Simulation summary

NaHg (space group Cmcm), r2SCAN structure, axes c < a < b; r2SCAN; G/A (ballistic) across (001) 0.472 ×10¹⁵ S/m²; G/A (ballistic) across (100) 0.441 ×10¹⁵ S/m²; G/A (ballistic) across (010) 0.275 ×10¹⁵ S/m²; G/A (ballistic) across (110) 0.411 ×10¹⁵ S/m²; G/A (ballistic) across (101) 0.487 ×10¹⁵ S/m²; G/A (ballistic) across (011) 0.444 ×10¹⁵ S/m²
Pd5CdAs (space group P4/mmm), r2SCAN structure; LAK; G/A (ballistic) across (001) 0.517 ×10¹⁵ S/m²; G/A (ballistic) across (100) 0.427 ×10¹⁵ S/m²; G/A (ballistic) across (110) 0.470 ×10¹⁵ S/m²; G/A (ballistic) across (101) 0.481 ×10¹⁵ S/m²; G/A (ballistic) across (111) 0.487 ×10¹⁵ S/m²
Rh2Si (space group Pnma), DFT-r2SCAN optimised structure, b0 < a0 < c0; HSE06; G/A (ballistic) across (001) 0.512 ×10¹⁵ S/m²; G/A (ballistic) across (100) 0.428 ×10¹⁵ S/m²; G/A (ballistic) across (010) 0.430 ×10¹⁵ S/m²; G/A (ballistic) across (110) 0.437 ×10¹⁵ S/m²; G/A (ballistic) across (101) 0.466 ×10¹⁵ S/m²; G/A (ballistic) across (011) 0.465 ×10¹⁵ S/m²
LaPt (space group Cmcm), r2SCAN structure, axes a < c < b; r2SCAN; G/A (ballistic) across (001) 0.796 ×10¹⁵ S/m²; G/A (ballistic) across (100) 0.625 ×10¹⁵ S/m²; G/A (ballistic) across (010) 0.549 ×10¹⁵ S/m²; G/A (ballistic) across (110) 0.635 ×10¹⁵ S/m²; G/A (ballistic) across (101) 0.741 ×10¹⁵ S/m²; G/A (ballistic) across (011) 0.762 ×10¹⁵ S/m²